Computed values

| crystal | case | functional | remark | d(C–O) at the TS (bond formed) [angstrom] | d(H–O) at the TS (bond formed) [angstrom] | TS bond length of the C–H bond that is cleaved [angstrom] | lower bound on ν‡ (imaginary mode, absolute value) [1/cm] |
|---|---|---|---|---|---|---|---|
| α-cristobalite SiO2(101) with single silanols (one OH per surface Si) at 4.9 per nm² | reaction O-AlMe(OiPr)* + O3 → O-AlMe(OCMe2-OOOH)* (oxidant's insertion; following O-H* + AlMe2(OiPr) → O-AlMe(OiPr)* + CH4; the grafted Al is bonded to one O and one OH of the surface), 1.63 nm² surface cell | r2SCAN+rVV10 | the saddle covers only part of the step | 3.48 | 1.29 | 1.27 | 776 |